Relaxed structures from a DFT study of these cases:
- a 2-atom Nb cluster on Ti(0001)
- a single Nb adatom on Ti(0001)
- a 3-atom Nb cluster on Ti(0001)
- a 4-atom Nb cluster on Ti(0001)
- a 5-atom Nb cluster on Ti(0001)
- a 6-atom Nb cluster on Ti(0001)

They can include metastable forms and reference structures, such as a clean host or a free molecule. Learned potentials proposed many of the starting structures, and made any amorphous part.

A slab (Nb6Ti64, net moment 10.5 μB), relaxed in PBEsol with the first 32 atoms held:
70
Lattice="11.6044 0 0 5.8022 10.0497 0 0 0 25.1666" pbc="T T F"
Ti 0 0 1.982
Ti 2.901 0 1.982
Ti 5.802 0 1.982
Ti 8.703 0 1.982
Ti 1.45 2.512 1.982
Ti 4.352 2.512 1.982
Ti 7.253 2.512 1.982
Ti 10.154 2.512 1.982
Ti 2.901 5.025 1.982
Ti 5.802 5.025 1.982
Ti 8.703 5.025 1.982
Ti 11.604 5.025 1.982
Ti 4.352 7.537 1.982
Ti 7.253 7.537 1.982
Ti 10.154 7.537 1.982
Ti 13.055 7.537 1.982
Ti 2.901 1.675 4.273
Ti 5.802 1.675 4.273
Ti 8.703 1.675 4.273
Ti 11.604 1.675 4.273
Ti 4.352 4.187 4.273
Ti 7.253 4.187 4.273
Ti 10.154 4.187 4.273
Ti 13.055 4.187 4.273
Ti 5.802 6.7 4.273
Ti 8.703 6.7 4.273
Ti 11.604 6.7 4.273
Ti 14.506 6.7 4.273
Ti 7.253 9.212 4.273
Ti 10.154 9.212 4.273
Ti 13.055 9.212 4.273
Ti 15.956 9.212 4.273
Ti 10.168 2.473 6.487
Ti 5.753 4.959 6.512
Ti 11.661 5.028 6.51
Ti 8.65 5.084 6.538
Ti 7.357 2.432 6.554
Ti 4.31 2.591 6.632
Ti 7.354 7.551 6.627
Ti 11.554 9.949 6.646
Ti 8.773 0.058 6.652
Ti 1.526 2.615 6.656
Ti 10.04 7.521 6.688
Ti 13.103 7.591 6.663
Ti 15.848 7.593 6.65
Ti 5.826 9.894 6.703
Ti 2.896 0.128 6.838
Ti 14.473 5.125 6.786
Ti 10.122 4.199 8.619
Ti 5.782 6.759 8.603
Ti 11.73 1.635 8.654
Ti 5.727 1.681 8.723
Ti 7.132 4.065 8.728
Ti 11.573 6.702 8.681
Ti 13.098 9.409 8.849
Ti 8.931 1.82 8.923
Ti 4.388 4.299 8.935
Ti 7.299 9.088 8.94
Ti 2.911 1.868 9.005
Ti 12.833 4.242 9.03
Ti 14.476 6.813 9.001
Ti 10.167 9.146 8.953
Ti 15.914 9.247 8.98
Ti 8.641 6.463 9.117
Nb 10.949 2.802 10.778
Nb 10.866 5.482 10.813
Nb 6.327 5.687 10.771
Nb 7.349 1.512 10.869
Nb 5.617 3.236 11.035
Nb 8.518 3.961 10.996

A slab (Nb6Ti64, net moment 10.7 μB), relaxed in PBEsol with the first 32 atoms held:
70
Lattice="11.6044 0 0 5.8022 10.0497 0 0 0 25.1666" pbc="T T F"
Ti 0 0 1.982
Ti 2.901 0 1.982
Ti 5.802 0 1.982
Ti 8.703 0 1.982
Ti 1.45 2.512 1.982
Ti 4.352 2.512 1.982
Ti 7.253 2.512 1.982
Ti 10.154 2.512 1.982
Ti 2.901 5.025 1.982
Ti 5.802 5.025 1.982
Ti 8.703 5.025 1.982
Ti 11.604 5.025 1.982
Ti 4.352 7.537 1.982
Ti 7.253 7.537 1.982
Ti 10.154 7.537 1.982
Ti 13.055 7.537 1.982
Ti 2.901 1.675 4.273
Ti 5.802 1.675 4.273
Ti 8.703 1.675 4.273
Ti 11.604 1.675 4.273
Ti 4.352 4.187 4.273
Ti 7.253 4.187 4.273
Ti 10.154 4.187 4.273
Ti 13.055 4.187 4.273
Ti 5.802 6.7 4.273
Ti 8.703 6.7 4.273
Ti 11.604 6.7 4.273
Ti 14.506 6.7 4.273
Ti 7.253 9.212 4.273
Ti 10.154 9.212 4.273
Ti 13.055 9.212 4.273
Ti 15.956 9.212 4.273
Ti 7.289 2.546 6.527
Ti 5.831 4.992 6.548
Ti 8.729 4.996 6.502
Ti 7.234 7.62 6.497
Ti 11.566 0.056 6.596
Ti 4.254 2.577 6.621
Ti 10.226 7.535 6.571
Ti 15.911 7.501 6.551
Ti 2.979 0.02 6.709
Ti 8.534 0.043 6.692
Ti 10.116 2.42 6.673
Ti 11.65 5.013 6.66
Ti 13.163 7.491 6.736
Ti 11.578 9.881 6.652
Ti 2.983 5.043 6.78
Ti 12.969 2.438 6.858
Ti 5.773 1.597 8.579
Ti 8.614 6.736 8.587
Ti 5.841 6.735 8.682
Ti 15.92 9.182 8.703
Ti 10.177 4.12 8.828
Ti 7.4 4.212 8.8
Ti 11.572 6.684 8.83
Ti 7.148 9.332 8.786
Ti 13.084 4.23 8.908
Ti 3.016 1.673 8.963
Ti 8.571 1.725 8.995
Ti 4.611 4.148 8.963
Ti 14.654 6.737 8.993
Ti 10.003 9.058 9.007
Ti 12.974 9.129 8.972
Ti 11.412 1.594 9.051
Nb 6.353 2.649 10.768
Nb 5.497 8.178 10.796
Nb 9.378 5.794 10.856
Nb 6.74 5.476 11.021
Nb 7.944 8.096 10.966
Nb 8.755 3.337 11.115

A slab (Nb6Ti64, net moment 10.9 μB), relaxed in PBEsol with the first 32 atoms held:
70
Lattice="11.6044 0 0 5.8022 10.0497 0 0 0 25.1666" pbc="T T F"
Ti 0 0 1.982
Ti 2.901 0 1.982
Ti 5.802 0 1.982
Ti 8.703 0 1.982
Ti 1.45 2.512 1.982
Ti 4.352 2.512 1.982
Ti 7.253 2.512 1.982
Ti 10.154 2.512 1.982
Ti 2.901 5.025 1.982
Ti 5.802 5.025 1.982
Ti 8.703 5.025 1.982
Ti 11.604 5.025 1.982
Ti 4.352 7.537 1.982
Ti 7.253 7.537 1.982
Ti 10.154 7.537 1.982
Ti 13.055 7.537 1.982
Ti 2.901 1.675 4.273
Ti 5.802 1.675 4.273
Ti 8.703 1.675 4.273
Ti 11.604 1.675 4.273
Ti 4.352 4.187 4.273
Ti 7.253 4.187 4.273
Ti 10.154 4.187 4.273
Ti 13.055 4.187 4.273
Ti 5.802 6.7 4.273
Ti 8.703 6.7 4.273
Ti 11.604 6.7 4.273
Ti 14.506 6.7 4.273
Ti 7.253 9.212 4.273
Ti 10.154 9.212 4.273
Ti 13.055 9.212 4.273
Ti 15.956 9.212 4.273
Ti 8.777 0.095 6.542
Ti 5.871 5.003 6.534
Ti 2.954 5.056 6.548
Ti 15.919 7.545 6.55
Ti 5.664 0.067 6.617
Ti 1.44 2.48 6.623
Ti 4.353 2.464 6.596
Ti 11.534 5.061 6.564
Ti 13.14 7.428 6.561
Ti 7.273 7.583 6.648
Ti 8.728 5.062 6.704
Ti 10.245 7.604 6.716
Ti 5.793 10.029 6.676
Ti 8.646 9.974 6.685
Ti 7.198 2.447 6.768
Ti 10.138 2.595 6.816
Ti 13.01 9.264 8.497
Ti 4.408 4.124 8.688
Ti 13.027 4.223 8.732
Ti 2.881 1.67 8.798
Ti 7.274 4.219 8.822
Ti 5.781 6.69 8.759
Ti 15.778 9.095 8.814
Ti 8.65 1.575 8.934
Ti 11.631 1.653 8.907
Ti 10.245 4.361 8.934
Ti 8.709 6.756 8.889
Ti 11.749 6.782 8.881
Ti 7.142 9.202 8.916
Ti 10.137 9.266 8.932
Ti 5.735 1.696 9.022
Ti 14.636 6.455 9.163
Nb 13.574 8.402 10.734
Nb 2.92 3.935 10.904
Nb 5.251 5.299 10.927
Nb 12.489 5.71 10.978
Nb 4.743 7.95 11.003
Nb 14.725 6.292 12.137

A slab (Nb6Ti64, net moment 14.5 μB), relaxed in r2SCAN+rVV10 with the first 32 atoms held:
70
Lattice="11.712 0 0 5.856 10.1429 0 0 0 25.4" pbc="T T F"
Ti 0 0 2
Ti 2.928 0 2
Ti 5.856 0 2
Ti 8.784 0 2
Ti 1.464 2.535 2
Ti 4.392 2.535 2
Ti 7.32 2.535 2
Ti 10.248 2.535 2
Ti 2.928 5.072 2
Ti 5.856 5.072 2
Ti 8.784 5.072 2
Ti 11.712 5.072 2
Ti 4.392 7.607 2
Ti 7.32 7.607 2
Ti 10.248 7.607 2
Ti 13.176 7.607 2
Ti 2.928 1.691 4.313
Ti 5.856 1.691 4.313
Ti 8.784 1.691 4.313
Ti 11.712 1.691 4.313
Ti 4.392 4.226 4.313
Ti 7.32 4.226 4.313
Ti 10.248 4.226 4.313
Ti 13.176 4.226 4.313
Ti 5.856 6.762 4.313
Ti 8.784 6.762 4.313
Ti 11.712 6.762 4.313
Ti 14.64 6.762 4.313
Ti 7.32 9.297 4.313
Ti 10.248 9.297 4.313
Ti 13.176 9.297 4.313
Ti 16.104 9.297 4.313
Ti 10.247 2.511 6.569
Ti 5.803 5 6.61
Ti 11.773 5.053 6.608
Ti 7.418 2.472 6.65
Ti 1.535 2.618 6.745
Ti 4.354 2.615 6.746
Ti 8.73 5.135 6.656
Ti 7.408 7.616 6.735
Ti 11.668 10.053 6.733
Ti 8.838 0.065 6.776
Ti 10.135 7.589 6.795
Ti 13.213 7.663 6.782
Ti 16.016 7.671 6.781
Ti 5.868 10.017 6.794
Ti 2.931 0.097 6.907
Ti 14.621 5.154 6.888
Ti 10.208 4.252 8.743
Ti 5.855 6.77 8.729
Ti 5.818 1.707 8.828
Ti 11.789 1.702 8.75
Ti 7.209 4.11 8.85
Ti 11.659 6.735 8.797
Ti 9 1.859 9.04
Ti 13.201 9.487 8.976
Ti 2.938 1.845 9.128
Ti 4.439 4.329 9.066
Ti 12.974 4.291 9.128
Ti 7.354 9.193 9.062
Ti 10.272 9.252 9.096
Ti 16.069 9.36 9.128
Ti 14.598 6.848 9.162
Ti 8.73 6.52 9.281
Nb 11.072 2.822 10.901
Nb 6.34 5.704 10.924
Nb 7.427 1.528 11.013
Nb 11.004 5.522 10.962
Nb 8.634 4.015 11.137
Nb 5.731 3.248 11.209

A slab (Nb6Ti64, net moment 15.8 μB), relaxed in RPBE with the first 32 atoms held:
70
Lattice="11.8676 0 0 5.9338 10.2777 0 0 0 25.7376" pbc="T T F"
Ti 0 0 2.027
Ti 2.967 0 2.027
Ti 5.934 0 2.027
Ti 8.9 0 2.027
Ti 1.483 2.569 2.027
Ti 4.451 2.569 2.027
Ti 7.418 2.569 2.027
Ti 10.384 2.569 2.027
Ti 2.967 5.139 2.027
Ti 5.934 5.139 2.027
Ti 8.9 5.139 2.027
Ti 11.867 5.139 2.027
Ti 4.451 7.708 2.027
Ti 7.418 7.708 2.027
Ti 10.384 7.708 2.027
Ti 13.351 7.708 2.027
Ti 2.967 1.713 4.37
Ti 5.934 1.713 4.37
Ti 8.9 1.713 4.37
Ti 11.867 1.713 4.37
Ti 4.451 4.282 4.37
Ti 7.418 4.282 4.37
Ti 10.384 4.282 4.37
Ti 13.351 4.282 4.37
Ti 5.934 6.852 4.37
Ti 8.9 6.852 4.37
Ti 11.867 6.852 4.37
Ti 14.835 6.852 4.37
Ti 7.418 9.421 4.37
Ti 10.384 9.421 4.37
Ti 13.351 9.421 4.37
Ti 16.318 9.421 4.37
Ti 10.381 2.54 6.646
Ti 7.508 2.494 6.72
Ti 5.883 5.083 6.677
Ti 11.921 5.128 6.679
Ti 8.848 5.194 6.708
Ti 8.965 0.056 6.819
Ti 4.419 2.645 6.804
Ti 1.558 2.662 6.809
Ti 7.511 7.716 6.798
Ti 13.393 7.759 6.835
Ti 16.219 7.756 6.812
Ti 5.952 10.132 6.85
Ti 11.823 10.191 6.811
Ti 10.275 7.685 6.855
Ti 2.966 0.111 6.979
Ti 14.799 5.221 6.957
Ti 11.968 1.691 8.842
Ti 5.919 6.894 8.828
Ti 10.341 4.297 8.852
Ti 11.829 6.828 8.897
Ti 5.871 1.716 8.954
Ti 7.299 4.158 8.954
Ti 9.121 1.858 9.146
Ti 7.463 9.31 9.126
Ti 10.395 9.353 9.144
Ti 13.395 9.617 9.056
Ti 2.97 1.886 9.186
Ti 13.112 4.325 9.243
Ti 4.502 4.376 9.152
Ti 14.808 6.958 9.192
Ti 16.285 9.45 9.166
Ti 8.836 6.6 9.352
Nb 11.192 2.86 11.032
Nb 6.463 5.771 11.043
Nb 7.522 1.537 11.145
Nb 11.12 5.566 11.088
Nb 5.775 3.289 11.316
Nb 8.717 4.038 11.257

A slab (Nb6Ti64, net moment 11.8 μB), relaxed in r2SCAN+rVV10 with the first 32 atoms held:
70
Lattice="11.712 0 0 5.856 10.1429 0 0 0 25.4" pbc="T T F"
Ti 0 0 2
Ti 2.928 0 2
Ti 5.856 0 2
Ti 8.784 0 2
Ti 1.464 2.535 2
Ti 4.392 2.535 2
Ti 7.32 2.535 2
Ti 10.248 2.535 2
Ti 2.928 5.072 2
Ti 5.856 5.072 2
Ti 8.784 5.072 2
Ti 11.712 5.072 2
Ti 4.392 7.607 2
Ti 7.32 7.607 2
Ti 10.248 7.607 2
Ti 13.176 7.607 2
Ti 2.928 1.691 4.313
Ti 5.856 1.691 4.313
Ti 8.784 1.691 4.313
Ti 11.712 1.691 4.313
Ti 4.392 4.226 4.313
Ti 7.32 4.226 4.313
Ti 10.248 4.226 4.313
Ti 13.176 4.226 4.313
Ti 5.856 6.762 4.313
Ti 8.784 6.762 4.313
Ti 11.712 6.762 4.313
Ti 14.64 6.762 4.313
Ti 7.32 9.297 4.313
Ti 10.248 9.297 4.313
Ti 13.176 9.297 4.313
Ti 16.104 9.297 4.313
Ti 8.834 0.095 6.619
Ti 13.267 7.504 6.632
Ti 5.732 0.055 6.706
Ti 4.373 2.512 6.722
Ti 13.158 2.517 6.738
Ti 5.901 5.046 6.654
Ti 2.972 5.111 6.659
Ti 11.66 5.096 6.654
Ti 16.072 7.594 6.654
Ti 11.71 -0.001 6.784
Ti 8.803 5.098 6.814
Ti 7.315 7.631 6.762
Ti 10.322 7.666 6.82
Ti 8.743 10.074 6.849
Ti 7.288 2.494 6.853
Ti 10.229 2.586 6.899
Ti 13.133 9.31 8.579
Ti 4.4 4.205 8.854
Ti 13.199 4.276 8.861
Ti 5.798 6.743 8.9
Ti 11.858 6.836 8.936
Ti 15.947 9.175 8.877
Ti 2.906 1.694 8.966
Ti 7.331 4.249 8.986
Ti 8.781 6.802 9.025
Ti 8.744 1.579 9.089
Ti 5.822 1.716 9.113
Ti 11.716 1.672 9.074
Ti 10.352 4.358 9.064
Ti 7.202 9.26 9.059
Ti 10.27 9.33 9.111
Ti 14.745 6.563 9.284
Nb 13.63 8.588 10.798
Nb 2.899 4.118 11.142
Nb 5.19 5.445 11.146
Nb 12.55 5.841 11.107
Nb 4.738 8.114 11.131
Nb 14.748 6.545 12.295

A slab (Nb6Ti64, net moment 13.3 μB), relaxed in RPBE with the first 32 atoms held:
70
Lattice="11.8676 0 0 5.9338 10.2777 0 0 0 25.7376" pbc="T T F"
Ti 0 0 2.027
Ti 2.967 0 2.027
Ti 5.934 0 2.027
Ti 8.9 0 2.027
Ti 1.483 2.569 2.027
Ti 4.451 2.569 2.027
Ti 7.418 2.569 2.027
Ti 10.384 2.569 2.027
Ti 2.967 5.139 2.027
Ti 5.934 5.139 2.027
Ti 8.9 5.139 2.027
Ti 11.867 5.139 2.027
Ti 4.451 7.708 2.027
Ti 7.418 7.708 2.027
Ti 10.384 7.708 2.027
Ti 13.351 7.708 2.027
Ti 2.967 1.713 4.37
Ti 5.934 1.713 4.37
Ti 8.9 1.713 4.37
Ti 11.867 1.713 4.37
Ti 4.451 4.282 4.37
Ti 7.418 4.282 4.37
Ti 10.384 4.282 4.37
Ti 13.351 4.282 4.37
Ti 5.934 6.852 4.37
Ti 8.9 6.852 4.37
Ti 11.867 6.852 4.37
Ti 14.835 6.852 4.37
Ti 7.418 9.421 4.37
Ti 10.384 9.421 4.37
Ti 13.351 9.421 4.37
Ti 16.318 9.421 4.37
Ti 8.962 0.085 6.699
Ti 5.988 5.113 6.71
Ti 3.013 5.171 6.718
Ti 11.811 5.169 6.725
Ti 13.434 7.608 6.712
Ti 16.284 7.703 6.715
Ti 5.798 0.057 6.769
Ti 1.471 2.544 6.792
Ti 4.44 2.538 6.767
Ti 7.425 7.743 6.814
Ti 5.923 10.257 6.839
Ti 7.379 2.515 6.912
Ti 8.922 5.163 6.865
Ti 10.463 7.767 6.873
Ti 8.851 10.21 6.862
Ti 10.37 2.634 6.966
Ti 13.31 9.468 8.707
Ti 4.486 4.24 8.938
Ti 2.948 1.717 9.01
Ti 7.436 4.306 9.035
Ti 13.348 4.326 8.964
Ti 5.895 6.836 8.996
Ti 16.141 9.292 9.015
Ti 8.852 1.603 9.127
Ti 11.901 1.688 9.105
Ti 10.489 4.447 9.121
Ti 8.906 6.895 9.08
Ti 12.021 6.925 9.072
Ti 7.307 9.399 9.11
Ti 10.375 9.465 9.129
Ti 5.878 1.729 9.173
Ti 14.96 6.62 9.413
Nb 13.884 8.597 11.001
Nb 2.97 4.092 11.221
Nb 5.321 5.459 11.233
Nb 12.766 5.855 11.248
Nb 4.838 8.14 11.28
Nb 15.026 6.486 12.447
